Calculated properties

We ran DFT (PBEsol) on interstitial C at the Σ7 (321)[-111] symmetric tilt grain boundary in CsCl-type NiAl (one solute atom per 0.92 nm²) (remark: not checked against measurements) and found that its segregation energy at the most stable site, relative to an interstitial site in bulk NiAl (negative = favourable) is -1.76 eV.